Simulation summary

According to r2SCAN+U shifted to the HSE06 gap, Mn3O4F2 (C2/m, #12) has a theoretical absorption threshold measured from the band-gap energy of 0.21 eV, an E_onset (direct absorption, α = 10/μm) of 2.28 eV, an optical absorption coefficient for vertical transitions at a wavelength of 589 nm of 1.6 per μm and an ideal solar conversion efficiency of a 0.5 micron thick PV cell without phonon-assisted absorption of 19.2 %.
At the r2SCAN shifted to the HSE06 gap level, NaAg3O2 (Ibam, #72) shows a theoretical absorption threshold measured from the band-gap energy of 0.50 eV, an E_onset (direct absorption, α = 10/μm) of 3.65 eV, an optical absorption coefficient for vertical transitions at a wavelength of 589 nm of 0.68 per μm and an ideal solar conversion efficiency of a 0.5 micron thick PV cell without phonon-assisted absorption of 15.9 %.